Calculated properties

At the r2SCAN level, an O atom (bonded to 2 In and 2 Zn; 2.65 Å from the defect) at an O vacancy holding one H (charge -1; as H on metal; the missing O was bonded to 2 In and 1 Zn; nearest metals In at 1.6 Å, In at 1.8 Å, Zn at 2.3 Å, In at 3.2 Å and In at 3.3 Å) in amorphous ternary oxide containing indium and zinc in a mole ratio of 1 to 1 (remark: not checked against measurements; a learned potential made the glass; the structure isn't a minimum in HSE06; it may ionize in a larger cell; metals trap two of the electrons, and in HSE06 such forms are almost never as stable as charge +1; without the cell's charged background, about 0.2 eV higher per unit of positive charge; with the core hole its sign may differ) shows an initial-state O 1s core-level binding energy shift relative to the O average in the defect-free film of 0.07 eV and an O 1s binding energy shift in the initial-state approximation, relative to the same atom without the defect of -0.10 eV.
According to r2SCAN, an O atom (bonded to 2 In and 2 Zn; 3.66 Å from the defect) at interstitial H (charge -1; as H on metal; nearest metals In at 1.9 Å, Zn at 1.9 Å, Zn at 3.0 Å, In at 3.1 Å and In at 3.3 Å) in amorphous In-Ga-Zn oxide (In:Ga:Zn = 5:1:6) (remark: not checked against measurements; a learned potential made the glass; usually not the lowest form at this charge; without the cell's charged background, about 0.2 eV higher per unit of positive charge; with the core hole its sign may differ) has an initial-state O 1s core-level binding energy shift relative to the O average in the defect-free film of 0.21 eV and an O 1s binding energy shift in the initial-state approximation, relative to the same atom without the defect of 0.02 eV.
At the r2SCAN level, an O atom (of a hydroxyl; neighbours Zn at 2.01 Å (which has 4 O), Zn at 2.05 Å (5 O), In at 2.25 Å (4 O); H at 0.978 Å; 0.98 Å from the defect) at interstitial H (charge -1; as a hydroxyl; nearest metals Zn at 2.3 Å, Ga at 2.5 Å, Zn at 2.6 Å, In at 2.8 Å and Zn at 2.9 Å) in amorphous In-Ga-Zn oxide (In:Ga:Zn = 4:2:3) (remark: not checked against measurements; a learned potential made the glass; it may ionize in a larger cell; metals trap two of the electrons, and in HSE06 such forms are almost never as stable as charge +1; includes a lasting rearrangement of the glass; without the cell's charged background, about 0.2 eV higher per unit of positive charge; with the core hole its sign may differ) shows an initial-state O 1s core-level binding energy shift relative to the O average in the defect-free film of 0.53 eV and an O 1s binding energy shift in the initial-state approximation, relative to the same atom without the defect of 0.87 eV.
At the r2SCAN level, an O atom (bonded to 2 In and 2 Zn; 2.60 Å from the defect) at an O vacancy holding one H (charge +1; as H on metal; the missing O was bonded to 2 Ga and 1 Zn; nearest metals Ga at 1.7 Å, Ga at 1.9 Å, Zn at 2.0 Å, In at 3.2 Å and Zn at 3.4 Å) in amorphous oxide with a metal composition of In:Ga:Zn = 1:1:2 (remark: not checked against measurements; a learned potential made the glass; without the cell's charged background, about 0.2 eV higher per unit of positive charge; with the core hole its sign may differ) shows an initial-state O 1s core-level binding energy shift relative to the O average in the defect-free film of 0.07 eV and an O 1s binding energy shift in the initial-state approximation, relative to the same atom without the defect of 0.25 eV.
At the r2SCAN level, an O atom (neighbours Ga at 1.87 Å (which has 4 O), In at 2.04 Å (4 O), In at 2.20 Å (4 O); 2.53 Å from the defect) at an O vacancy (charge 0; the missing O was bonded to 3 In; nearest metals In at 1.8 Å, In at 2.0 Å, In at 2.0 Å, Ga at 3.2 Å and In at 3.6 Å) in amorphous In-Ga oxide (In:Ga = 1:1) (remark: not checked against measurements; a learned potential made the glass; with the core hole its sign may differ) shows an initial-state O 1s core-level binding energy shift relative to the O average in the defect-free film of -0.15 eV and an O 1s binding energy shift in the initial-state approximation, relative to the same atom without the defect of 0.31 eV.
At the r2SCAN level, an O atom (neighbours Zn at 1.91 Å (which has 4 O), Zn at 1.93 Å (5 O), In at 2.10 Å (5 O); 3.64 Å from the defect) at an O vacancy holding one H (charge +1; as H on metal; the missing O was bonded to 2 In, 1 Ga and 1 Zn; nearest metals In at 2.1 Å, Zn at 2.2 Å, Ga at 2.2 Å, In at 2.8 Å and Ga at 3.3 Å) in amorphous InGaZnO4 quenched at 3 K/ps (remark: not checked against measurements; a learned potential made the glass; includes a lasting rearrangement of the glass; without the cell's charged background, about 0.2 eV higher per unit of positive charge; with the core hole its sign may differ) shows an initial-state O 1s core-level binding energy shift relative to the O average in the defect-free film of -0.97 eV and an O 1s binding energy shift in the initial-state approximation, relative to the same atom without the defect of -0.77 eV.
At the r2SCAN level, an O atom (bonded to 2 In, 1 Ga and 1 Zn; to 1 In, 1 Ga and 1 Zn without the defect; 2.54 Å from the defect) at an O vacancy holding one H (charge +1; as H on metal; the missing O was bonded to 2 In, 1 Ga and 1 Zn; nearest metals Zn at 1.8 Å, In at 2.0 Å, In at 2.1 Å, Ga at 2.8 Å and Ga at 3.5 Å) in amorphous oxide with a metal composition of In:Ga:Zn = 3:1:2 (remark: not checked against measurements; a learned potential made the glass; without the cell's charged background, about 0.2 eV higher per unit of positive charge; with the core hole its sign may differ) shows an initial-state O 1s core-level binding energy shift relative to the O average in the defect-free film of -0.09 eV and an O 1s binding energy shift in the initial-state approximation, relative to the same atom without the defect of 0.14 eV.
At the r2SCAN level, an O atom (bonded to 3 In and 1 Zn; 3.14 Å from the defect) at an O vacancy (charge 0; the missing O was bonded to 1 In and 2 Zn; nearest metals In at 1.7 Å, Zn at 1.7 Å, Zn at 2.6 Å, In at 3.5 Å and In at 3.6 Å) in amorphous ternary oxide containing indium and zinc in a mole ratio of 5 to 1 (remark: not checked against measurements; a learned potential made the glass; with the core hole its sign may differ) shows an initial-state O 1s core-level binding energy shift relative to the O average in the defect-free film of 0.18 eV and an O 1s binding energy shift in the initial-state approximation, relative to the same atom without the defect of -0.09 eV.
At the r2SCAN level, an O atom (bonded to 2 Ga and 1 Zn; 2.91 Å from the defect) at an O vacancy (charge 0; the missing O was bonded to 1 Ga and 2 Zn; nearest metals Ga at 1.5 Å, Zn at 1.7 Å, Zn at 1.7 Å, Zn at 3.4 Å and Zn at 3.4 Å) in amorphous oxide with a metal composition of In:Ga:Zn = 1:1:4 (remark: not checked against measurements; a learned potential made the glass; with the core hole its sign may differ) shows an initial-state O 1s core-level binding energy shift relative to the O average in the defect-free film of 0.02 eV and an O 1s binding energy shift in the initial-state approximation, relative to the same atom without the defect of -0.12 eV.
According to r2SCAN, an O atom (bonded to 1 In and 3 Zn; 3.33 Å from the defect) at interstitial H (charge -1; as a hydroxyl; nearest metals Zn at 2.2 Å, Zn at 2.4 Å, Zn at 2.4 Å, Zn at 2.4 Å and Zn at 2.4 Å) in amorphous ternary oxide containing indium and zinc in a mole ratio of 1 to 3 (remark: not checked against measurements; a learned potential made the glass; it may ionize in a larger cell; metals trap two of the electrons, and in HSE06 such forms are almost never as stable as charge +1; without the cell's charged background, about 0.2 eV higher per unit of positive charge; with the core hole its sign may differ) has an initial-state O 1s core-level binding energy shift relative to the O average in the defect-free film of -0.27 eV and an O 1s binding energy shift in the initial-state approximation, relative to the same atom without the defect of -0.53 eV.
According to r2SCAN, an O atom (bonded to 2 In and 1 Ga; 3.20 Å from the defect) at interstitial H (charge -1; as H on metal; nearest metals Ga at 1.8 Å, In at 2.0 Å, Ga at 2.8 Å, Ga at 3.0 Å and Ga at 3.2 Å) in amorphous In-Ga-Zn oxide (In:Ga:Zn = 2:3:1) (remark: not checked against measurements; a learned potential made the glass; usually not the lowest form at this charge; without the cell's charged background, about 0.2 eV higher per unit of positive charge; with the core hole its sign may differ) has an initial-state O 1s core-level binding energy shift relative to the O average in the defect-free film of -0.38 eV and an O 1s binding energy shift in the initial-state approximation, relative to the same atom without the defect of 0.04 eV.
According to r2SCAN, an O atom (bonded to 3 Ga; 3.76 Å from the defect) at an O vacancy holding one H (charge -1; as H on metal; the missing O was bonded to 3 Ga; nearest metals Ga at 1.7 Å, Ga at 1.9 Å, Ga at 2.2 Å, Ga at 2.7 Å and Ga at 3.2 Å) in a-Ga2O3 (remark: not checked against measurements; a learned potential made the glass; metals trap two of the electrons, and in HSE06 such forms are almost never as stable as charge +1; without the cell's charged background, about 0.2 eV higher per unit of positive charge; with the core hole its sign may differ) has an initial-state O 1s core-level binding energy shift relative to the O average in the defect-free film of -0.09 eV and an O 1s binding energy shift in the initial-state approximation, relative to the same atom without the defect of -0.49 eV.
According to r2SCAN, an O atom (bonded to 4 Ga; 3.40 Å from the defect) at an O vacancy holding one H (charge +1; as H on metal; the missing O was bonded to 3 Ga; nearest metals Ga at 1.8 Å, Ga at 2.3 Å, Ga at 2.8 Å, Ga at 3.0 Å and Ga at 3.1 Å) in amorphous oxide with a metal composition of In:Ga:Zn = 1:4:1 (remark: not checked against measurements; a learned potential made the glass; without the cell's charged background, about 0.2 eV higher per unit of positive charge; with the core hole its sign may differ) has an initial-state O 1s core-level binding energy shift relative to the O average in the defect-free film of -0.35 eV and an O 1s binding energy shift in the initial-state approximation, relative to the same atom without the defect of -0.01 eV.
At the r2SCAN level, an O atom (bonded to 1 In, 1 Ga and 1 Zn; 3.98 Å from the defect) at an O vacancy (charge +2; the missing O was bonded to 3 Ga; nearest metals Ga at 2.5 Å, Ga at 2.6 Å, Ga at 2.8 Å, Zn at 3.5 Å and Ga at 3.6 Å) in amorphous oxide with a metal composition of In:Ga:Zn = 1:2:1 (remark: not checked against measurements; a learned potential made the glass; includes a lasting rearrangement of the glass; without the cell's charged background, about 0.2 eV higher per unit of positive charge; with the core hole its sign may differ) shows an initial-state O 1s core-level binding energy shift relative to the O average in the defect-free film of -0.31 eV and an O 1s binding energy shift in the initial-state approximation, relative to the same atom without the defect of -0.20 eV.
At the r2SCAN level, an O atom (bonded to 3 In and 1 Ga; 3.41 Å from the defect) at an O vacancy holding one H (charge -1; as H on metal; the missing O was bonded to 3 In and 1 Zn; nearest metals Ga at 1.6 Å, In at 1.7 Å, In at 2.4 Å, Zn at 3.0 Å and In at 3.6 Å) in amorphous oxide with a metal composition of In:Ga:Zn = 2:1:1 (remark: not checked against measurements; a learned potential made the glass; metals trap two of the electrons, and in HSE06 such forms are almost never as stable as charge +1; without the cell's charged background, about 0.2 eV higher per unit of positive charge; with the core hole its sign may differ) shows an initial-state O 1s core-level binding energy shift relative to the O average in the defect-free film of -0.14 eV and an O 1s binding energy shift in the initial-state approximation, relative to the same atom without the defect of 0.07 eV.
At the r2SCAN level, an O atom (bonded to 3 In; 3.70 Å from the defect) at interstitial H (charge +1; as a hydroxyl; nearest metals In at 2.3 Å, In at 2.6 Å, In at 2.7 Å, In at 2.7 Å and Ga at 3.0 Å) in amorphous oxide with a metal composition of In:Ga:Zn = 2:2:1 (remark: not checked against measurements; a learned potential made the glass; includes a lasting rearrangement of the glass; without the cell's charged background, about 0.2 eV higher per unit of positive charge; with the core hole its sign may differ) shows an initial-state O 1s core-level binding energy shift relative to the O average in the defect-free film of -0.39 eV and an O 1s binding energy shift in the initial-state approximation, relative to the same atom without the defect of -0.18 eV.
According to r2SCAN, an O atom (bonded to 2 In, 1 Ga and 1 Zn; 3.92 Å from the defect) at interstitial H (charge +1; as a hydroxyl; nearest metals In at 2.6 Å, In at 2.6 Å, In at 3.0 Å, Ga at 3.2 Å and In at 3.8 Å) in amorphous oxide with a metal composition of In:Ga:Zn = 3:1:1 (remark: not checked against measurements; a learned potential made the glass; without the cell's charged background, about 0.2 eV higher per unit of positive charge; with the core hole its sign may differ) has an initial-state O 1s core-level binding energy shift relative to the O average in the defect-free film of 0.19 eV and an O 1s binding energy shift in the initial-state approximation, relative to the same atom without the defect of 0.02 eV.
According to r2SCAN, an O atom (bonded to 1 Ga and 3 Zn; 3.69 Å from the defect) at interstitial H (charge -1; as a hydroxyl; nearest metals Ga at 2.3 Å, Zn at 2.4 Å, Zn at 2.7 Å, Zn at 2.8 Å and In at 3.0 Å) in amorphous In-Ga-Zn oxide (In:Ga:Zn = 1:3:6) (remark: not checked against measurements; a learned potential made the glass; metals trap two of the electrons, and in HSE06 such forms are almost never as stable as charge +1; without the cell's charged background, about 0.2 eV higher per unit of positive charge; with the core hole its sign may differ) has an initial-state O 1s core-level binding energy shift relative to the O average in the defect-free film of 0.29 eV and an O 1s binding energy shift in the initial-state approximation, relative to the same atom without the defect of 0.12 eV.
According to r2SCAN, an O atom (bonded to 3 In; to 4 In without the defect; 2.63 Å from the defect) at interstitial H (charge -1; as a hydroxyl; nearest metals In at 2.6 Å, Zn at 2.6 Å, In at 2.7 Å, In at 2.8 Å and Zn at 2.9 Å) in amorphous oxide with a metal composition of In:Ga:Zn = 10:1:1 (remark: not checked against measurements; a learned potential made the glass; it may ionize in a larger cell; metals trap two of the electrons, and in HSE06 such forms are almost never as stable as charge +1; without the cell's charged background, about 0.2 eV higher per unit of positive charge; with the core hole its sign may differ) has an initial-state O 1s core-level binding energy shift relative to the O average in the defect-free film of -0.33 eV and an O 1s binding energy shift in the initial-state approximation, relative to the same atom without the defect of -0.45 eV.
According to r2SCAN, an O atom (neighbours In at 2.08 Å (which has 6 O), In at 2.10 Å (5 O), In at 2.14 Å (5 O); 2.88 Å from the defect) at an O vacancy (charge 0; the missing O was bonded to 3 In; nearest metals In at 1.6 Å, In at 2.0 Å, In at 2.3 Å, In at 3.6 Å and In at 3.6 Å) in amorphous ternary oxide containing indium and zinc in a mole ratio of 2 to 1 (remark: not checked against measurements; a learned potential made the glass; it may ionize in a larger cell; with the core hole its sign may differ) has an initial-state O 1s core-level binding energy shift relative to the O average in the defect-free film of -0.03 eV and an O 1s binding energy shift in the initial-state approximation, relative to the same atom without the defect of 0.18 eV.
According to r2SCAN, an O atom (bonded to 3 In; 2.75 Å from the defect) at an O vacancy holding one H (charge +1; as H on metal; the missing O was bonded to 3 In; nearest metals In at 2.1 Å, In at 2.3 Å, In at 3.1 Å, In at 3.7 Å and In at 3.9 Å) in amorphous In2O3 (remark: not checked against measurements; a learned potential made the glass; includes a lasting rearrangement of the glass; without the cell's charged background, about 0.2 eV higher per unit of positive charge; with the core hole its sign may differ) has an initial-state O 1s core-level binding energy shift relative to the O average in the defect-free film of -0.27 eV and an O 1s binding energy shift in the initial-state approximation, relative to the same atom without the defect of 0.22 eV.
According to r2SCAN, an O atom (bonded to 2 In and 2 Ga; 3.72 Å from the defect) at an O vacancy holding one H (charge +1; as H on metal; the missing O was bonded to 1 In, 1 Ga and 1 Zn; nearest metals Zn at 1.7 Å, Ga at 2.0 Å, In at 2.6 Å, Ga at 3.1 Å and Ga at 3.2 Å) in amorphous oxide with a metal composition of In:Ga:Zn = 1:3:2 (remark: not checked against measurements; a learned potential made the glass; without the cell's charged background, about 0.2 eV higher per unit of positive charge; with the core hole its sign may differ) has an initial-state O 1s core-level binding energy shift relative to the O average in the defect-free film of 0.46 eV and an O 1s binding energy shift in the initial-state approximation, relative to the same atom without the defect of 0.04 eV.
According to r2SCAN, an O atom (bonded to 1 Ga and 3 Zn; 2.95 Å from the defect) at an O vacancy holding one H (charge +1; as H on metal; the missing O was bonded to 1 In, 1 Ga and 2 Zn; nearest metals Zn at 2.0 Å, Zn at 2.0 Å, Ga at 2.2 Å, In at 2.9 Å and Zn at 3.1 Å) in amorphous oxide with a metal composition of In:Ga:Zn = 2:1:2 (remark: not checked against measurements; a learned potential made the glass; includes a lasting rearrangement of the glass; without the cell's charged background, about 0.2 eV higher per unit of positive charge; with the core hole its sign may differ) has an initial-state O 1s core-level binding energy shift relative to the O average in the defect-free film of 0.64 eV and an O 1s binding energy shift in the initial-state approximation, relative to the same atom without the defect of 0.41 eV.
According to r2SCAN, an O atom (neighbours Ga at 1.79 Å (which has 4 O), Ga at 1.80 Å (4 O); 2.17 Å from the defect) at an O vacancy holding one H (charge +1; as H on metal; the missing O was bonded to 2 In and 1 Ga; nearest metals In at 1.9 Å, In at 2.1 Å, Ga at 2.6 Å, Ga at 3.1 Å and Ga at 3.3 Å) in amorphous ternary oxide containing indium and gallium in a mole ratio of 2 to 1 (remark: not checked against measurements; a learned potential made the glass; without the cell's charged background, about 0.2 eV higher per unit of positive charge; with the core hole its sign may differ) has an initial-state O 1s core-level binding energy shift relative to the O average in the defect-free film of -0.80 eV and an O 1s binding energy shift in the initial-state approximation, relative to the same atom without the defect of -0.93 eV.